Simulation summary

1. ScB2Sb3 (P-6m2): PBE+D3(BJ) density 5.297 g/cm3, average distance from each atom to its closest neighbor 2.317 Å, length of lattice vector a 3.708 Å, c 22.73 Å, mean distance between the Sc site and its first-shell neighbors 2.322 Å
2. Na₄SnO₃ (Cc, #9), -1.6% biaxial strain in the (100) plane: r²SCAN electron effective mass 1.40 m0
3. MgZnO₂ (P3m1, #156), -1% biaxial strain in the (0001) plane: MACE-MPA-0 (machine-learned potential) energy relative to the unstrained structure 1.611 meV atom⁻¹, mean in-plane normal stress in the tension-positive convention -2.166 GPa
4. SnSiO₄ (P2₁, #4), +3% biaxial strain in the (001) plane: PBEsol energy relative to the unstrained structure 1.676 meV atom⁻¹, mean in-plane normal stress in the tension-positive convention 0.763 GPa